a-SiO$_{2}$ with OH coverage of 4.1 nm⁻², C atom (in C3H7ClSi; bonded to 2 H and 2 C) of the adsorbed product of the step O-H* + O-Si(nPr)Cl2* → (O)2Si(nPr)Cl* + HCl (earlier: Si(nPr)Cl3 binds at O-H and loses Cl as HCl), at a coverage of 0.69/nm² / r2SCAN ΔSCF on r2SCAN+rVV10 geometries (remark: its lab check passed, but had no case like this; one small patch, and a learned potential made the glass; the surface is metastable, as it has a lower form; the product may have lower forms) / core-level C 1s binding energy (from the vacuum level of the adsorbate-free surface, calibrated to one measured line) 290.48 eV
clean RuAl(110), C atom (in C12H13Ru; bonded to 2 C and Ru, and to Ru of the surface) of reacted (benzene)(1,3-cyclohexadiene)ruthenium (split into C12H13Ru (on Al and Ru) and H (on Ru)), at a coverage of 1.00/nm² / RPBE ΔSCF on r2SCAN+rVV10 geometries (remark: its lab check passed, but had no case like this; other products may be lower) / core-level C 1s binding energy (from the Fermi level, calibrated to one measured line) 284.20 eV
clean MgO(100), C atom (bonded to 3 H and Al, and to Mg of the surface) of intact adsorbed AlMe3, at a coverage of 0.71/nm² / HSE06 ΔSCF on r2SCAN+rVV10 geometries (remark: its lab check passed, but had no case like this) / core-level C 1s binding energy (from the vacuum level of the adsorbate-free surface, calibrated to one measured line) 287.74 eV
H/Si(100)-(2×1) (1 ML, one H per dimer atom), C atom (in C6H15O3Si; bonded to 2 H, O and C; one of 3 alike) of the adsorbed product of the step Si-H* + Si(OEt)4 → Si-Si(OEt)3* + EtOH, at a coverage of 0.85/nm² / HSE06 ΔSCF on r2SCAN+rVV10 geometries (remark: its lab check passed, but had no case like this; the product may have lower forms) / core-level C 1s binding energy (from the vacuum level of the adsorbate-free surface, calibrated to one measured line) 291.09 eV
bare Mo(110), C atom (in CF; bonded to F, and to 4 Mo of the surface) of reacted CF2 (split into CF (on Mo) and F (on Mo)), coverage 0.89 per nm² / RPBE ΔSCF on r2SCAN+rVV10 geometries (remark: its lab check passed, but had no case like this; other products may be lower) / core-level C 1s binding energy (from the Fermi level, calibrated to one measured line) 284.41 eV
F/a-Al$_{2}$O$_{3}$ at 7.2 F atoms nm⁻², C atom (bonded to 3 H and C; C-C 1.53 Å) of intact adsorbed AlEt3, at a coverage of 0.90/nm² / r2SCAN ΔSCF on r2SCAN+rVV10 geometries (remark: its lab check passed, but had no case like this; one small patch, and a learned potential made the glass; the surface is metastable, as it has a lower form; partly dissociated, with a bond stretched by over 18%; a bond of the surface opens) / core-level C 1s binding energy (from the vacuum level of the adsorbate-free surface, calibrated to one measured line) 290.96 eV
($\bar{1}$11)-oriented monoclinic HfO$_{2}$ after surface hydroxylation (2.3 × 10¹⁴ terminal and 2.3 × 10¹⁴ bridging OH groups/cm²), C atom (in C6H18HfN3O3; bonded to 3 H and N; one of 5 alike) of the adsorbed product of the step O-Hf(NMe2)3* + O3 → O-Hf(NMe2)2(NMeCH2-OOOH)* (earlier: Hf(NMe2)4 binds at O-H and loses NMe2 as HNMe2), at a coverage of 0.76/nm² / r2SCAN ΔSCF on r2SCAN+rVV10 geometries (remark: its lab check passed, but had no case like this; the product may have lower forms) / core-level C 1s binding energy (from the vacuum level of the adsorbate-free surface, calibrated to one measured line) 290.22 eV
clean (111) surface of aluminum, C atom (bonded to 2 H, C and Zn; one of 2 alike) of intact adsorbed ZnEt2, at a coverage of 0.91/nm² / RPBE ΔSCF on r2SCAN+rVV10 geometries (remark: its lab check passed, but had no case like this; at best metastable, as a reacted form is lower) / core-level C 1s binding energy (from the Fermi level, calibrated to one measured line) 283.24 eV
pristine (010) facet of Pnma NiSi (smallest lattice constant b), C atom (in CH3; bonded to 3 H, and to Si of the surface; one of 2 alike) of reacted InMe3 (split into CH3In (on Ni and Si) and 2 × CH3 (on Si)), at a coverage of 0.89/nm² / r2SCAN ΔSCF on r2SCAN+rVV10 geometries (remark: its lab check passed, but had no case like this; the thin slab distorts; the surface is metastable, as it has a lower form; other products may be lower) / core-level C 1s binding energy (from the Fermi level, calibrated to one measured line) 283.58 eV
clean (110) surface of tungsten, C atom (bonded to 2 C and N, and to W of the surface) of intact adsorbed aniline, at a coverage of 0.88/nm² / RPBE ΔSCF on r2SCAN+rVV10 geometries (remark: its lab check passed, but had no case like this) / core-level C 1s binding energy (from the Fermi level, calibrated to one measured line) 285.78 eV
clean amorphous InGaZnO$_{4}$ surface, C atom (bonded to 3 H and O) of intact adsorbed MeOH, at a coverage of 0.86/nm² / r2SCAN ΔSCF on r2SCAN+rVV10 geometries (remark: its lab check passed, but had no case like this; one small patch, and a learned potential made the glass) / core-level C 1s binding energy (from the vacuum level of the adsorbate-free surface, calibrated to one measured line) 292.70 eV
clean (0001) surface of ruthenium, C atom (in C10H10ClHf; bonded to H, 2 C and Hf, and to Ru of the surface; one of 2 alike) of reacted HfCp2Cl2 (split into C10H10ClHf (on Ru) and Cl (on Ru)), at a coverage of 0.99/nm² / PBEsol ΔSCF on r2SCAN+rVV10 geometries (remark: its lab check passed, but had no case like this; other products may be lower) / core-level C 1s binding energy (from the Fermi level, calibrated to one measured line) 284.66 eV